First-principles data

formula & case & method & remark & thermodynamically stable charge state for all Fermi levels in the gap of amorphous In$_3$GaZn$_2$O$_8$ [e] \\
\hline
Sn_In near the a-HfO$_2$/a-In$_3$GaZn$_2$O$_8$ interface & z = 2.4 Å into a-In$_3$GaZn$_2$O$_8$ (z = 0 at interface 2), bonding neighbors: 6 O & HISS & one site in one model; shallow levels aren't counted & 1 \\